crystal & space group & method & remark & formation energy [eV/atom] \\
\hline
hexagonal MoN4Ti2Zr & P-6m2 & rev-vdW-DF2 & doubtful: it includes the strain energy of another functional's geometry & -1.4 \\
tetragonal Cu4Si & I-42m & r²SCAN+D3(BJ) & - & 0.1 \\
trigonal Cd2STe2Zn & P3m1 & PBEsol & - & -0.4 \\
layered antiperovskite Br3Li7O2 & - & PBEsol & - & -1.8 \\
tetragonal AgSn3Sr & I4mm & HSE06 & doubtful: it includes the strain energy of another functional's geometry & -0.3 \\
trigonal S5Sn3Te & P31m & HSE06+D3(BJ) & - & -0.5 \\
tetragonal AgInY6Zn4 & I4/mmm & r²SCAN+SOC & - & -0.4 \\
orthorhombic Sc2Te4Ti & Cmmm & HSE06 & - & -1.2 \\